MgF2 (110) surface, reaction Mg(hfac)2* → Mg vacancy + Mg(hfac)2(g) at a top Mg atom (originally bonded to 5 F), A = 1.58 nm² per surface cell by r2SCAN+rVV10 (remark: not checked against measurements; a state may be metastable) → ΔE_des of the etch product 4.53 eV
ZnF2 (110) surface, reaction ZnCl2* → Zn vacancy + ZnCl2(g) at a top Zn atom (originally bonded to 5 F), A = 1.65 nm² per surface cell by RPBE//r2SCAN+rVV10 (remark: not checked against measurements; a state may be metastable) → ΔE_des of the etch product 0.66 eV